{"formula": "Ga2In3P5", "sg": "Imm2, No. 44", "xc": "r2SCAN+D3(BJ)-ATM", "reciprocal of the direction-averaged inverse hole effective mass [m_0]": 0.210}
{"formula": "BiBrMgS2", "sg": "C2/m, No. 12", "xc": "PBEsol", "remark": "doubtful", "reciprocal of the direction-averaged inverse hole effective mass [m_0]": 1.153}
{"formula": "HfMnO4", "sg": "P2/c, No. 13", "xc": "PBEsol", "remark": "not the ground state", "reciprocal of the direction-averaged inverse hole effective mass [m_0]": 1.988, "polycrystalline shear modulus in the Voigt-Reuss-Hill approximation [GPa]": 100.2, "VRH-averaged elastic modulus E [GPa]": 258.7, "maximum site-projected spin moment [Bohr magnetons]": 2.442, "Poisson's ratio νH in the Hill approximation": 0.292, "longitudinal wave velocity of the polycrystalline aggregate [km/s]": 6.438}
{"formula": "Ca3F8Mg", "sg": "Pm-3m, No. 221", "xc": "PBEsol", "reciprocal of the direction-averaged inverse hole effective mass [m_0]": 1.950}
{"formula": "O6Pt2Sn", "sg": "C2/m, No. 12", "case": "nanosheet, 1 ML", "xc": "r2SCAN+D3(BJ)", "reciprocal of the direction-averaged inverse hole effective mass [m_0]": 1.668}
{"formula": "Cl2CuLi4N", "sg": "Immm, No. 71", "xc": "PBEsol", "reciprocal of the direction-averaged inverse hole effective mass [m_0]": 1.020, "polycrystalline shear modulus in the Voigt-Reuss-Hill approximation [GPa]": 22.88, "VRH-averaged elastic modulus E [GPa]": 57.80, "Poisson's ratio νH in the Hill approximation": 0.263, "longitudinal wave velocity of the polycrystalline aggregate [km/s]": 5.459}
{"formula": "CuLaSe3Sr", "sg": "P21/m, No. 11", "xc": "SG4", "remark": "doubtful", "reciprocal of the direction-averaged inverse hole effective mass [m_0]": 1.161}
{"formula": "IrKS2", "sg": "P-3m1, No. 164", "xc": "optB88-vdW", "reciprocal of the direction-averaged inverse hole effective mass [m_0]": 0.954}
{"formula": "Sc2CrF8", "sg": "C2/m", "xc": "r2SCAN", "remark": "doubtful", "reciprocal of the direction-averaged inverse hole effective mass [m_0]": 3.562}
{"formula": "alpha-SnSe", "sg": "Pnma", "case": "sheet, 2 layers", "xc": "r2SCAN+rVV10", "reciprocal of the direction-averaged inverse hole effective mass [m_0]": 0.229}
{"formula": "CaAg2GeF8", "sg": "Cmmm", "xc": "LDA", "remark": "doubtful", "reciprocal of the direction-averaged inverse hole effective mass [m_0]": 5.138}
{"formula": "BiGaPd2Ti2", "sg": "I-42d, No. 122", "xc": "optB88-vdW", "reciprocal of the direction-averaged inverse hole effective mass [m_0]": 1.077}
{"formula": "CaLaAgTe3", "sg": "P21/m", "xc": "r2SCAN", "reciprocal of the direction-averaged inverse hole effective mass [m_0]": 0.450}
{"formula": "H3NaO2", "sg": "Pbca, No. 61", "xc": "r2SCAN+D3(BJ)-ATM", "remark": "doubtful", "reciprocal of the direction-averaged inverse hole effective mass [m_0]": 6.930}
{"formula": "Al2Se2S3", "sg": "C2/m", "xc": "r2SCAN+D3(BJ)", "reciprocal of the direction-averaged inverse hole effective mass [m_0]": 0.423, "polycrystalline shear modulus in the Voigt-Reuss-Hill approximation [GPa]": 15.91, "VRH-averaged elastic modulus E [GPa]": 39.19, "Poisson's ratio νH in the Hill approximation": 0.232}
{"formula": "HfO12Pd4Ti", "sg": "C2/m, No. 12", "xc": "SG4", "remark": "doubtful", "reciprocal of the direction-averaged inverse hole effective mass [m_0]": 1.260}
{"formula": "Rb6Li2Ag4Bi3Sb", "sg": "Cm", "xc": "r2SCAN", "reciprocal of the direction-averaged inverse hole effective mass [m_0]": 1.429}
{"formula": "BiLi6O8Ta", "sg": "Fmm2, No. 42", "xc": "r2SCAN", "remark": "doubtful", "reciprocal of the direction-averaged inverse hole effective mass [m_0]": 2.642}
{"formula": "Ga5InS3Se2Te", "sg": "Cm, No. 8", "xc": "rev-vdW-DF2", "reciprocal of the direction-averaged inverse hole effective mass [m_0]": 0.266, "InGa5TeSe5–InGa5TeS5 mixing energy (Cm endmembers as reference) [meV per atom]": 3.940}
{"formula": "AlGaHgSe2", "sg": "C2/m, No. 12", "xc": "LDA", "reciprocal of the direction-averaged inverse hole effective mass [m_0]": 0.245, "HgGa2Se2–HgAl2Se2 mixing energy (C2/m endmembers as reference) [meV per atom]": -15.09}
{"formula": "BeMgTe4Zn2", "sg": "Pm, No. 6", "xc": "PBEsol", "reciprocal of the direction-averaged inverse hole effective mass [m_0]": 0.281, "polycrystalline shear modulus in the Voigt-Reuss-Hill approximation [GPa]": 21.74, "VRH-averaged elastic modulus E [GPa]": 56.67, "ω_max(Γ) of the simulation cell [cm-1]": 442.2, "BeZnTe2–MgZnTe2 mixing energy (Pmn21 endmembers as reference) [meV per atom]": 16.39, "Poisson's ratio νH in the Hill approximation": 0.303}
{"formula": "Bi4Cu4Hf2O8SSe3", "sg": "Amm2, No. 38", "xc": "r2SCAN", "remark": "doubtful", "reciprocal of the direction-averaged inverse hole effective mass [m_0]": 0.745}
{"formula": "Ag2GeS2Te", "sg": "Cmc21, No. 36", "xc": "PBEsol", "reciprocal of the direction-averaged inverse hole effective mass [m_0]": 0.128}
{"formula": "Sr2Bi2Cu2S4TeSe", "sg": "Amm2", "xc": "r2SCAN", "reciprocal of the direction-averaged inverse hole effective mass [m_0]": 0.658}